DFT results

TiNi2Pt2 (C2/m) was studied in r2SCAN+rVV10, where its D(E) averaged from about 0.4 eV below to about 0.4 eV above E$_{F}$ equals 1.163 states/eV per atom and its excess enthalpy over a mechanical mixture of I4/m TiNi$_{4}$ and I4/m TiPt$_{4}$ equals -66.89 meV per atom.